First-principles data

monoclinic Cs2RbTlPd2S4 [Cm]
functional: DFT-PBEsol
remark: without LO-TO splitting
maximum zone-center phonon frequency (no LO-TO splitting): 321 cm^-1

monoclinic MgPd2O3 [C2/m], at the lattice parameters of MgNi2O3
functional: optB88-vdW
calculated E_g: 0.00 eV

Ti4Co3Cu [Pmmm], +1.5% shear strain between [100] and [010]
functional: DFT-PBEsol
magnetic moment per atom: 0.10 μB/atom

KLu2NbO6 [R3]
functional: DFT-HSE06
calculated E_g: 5.31 eV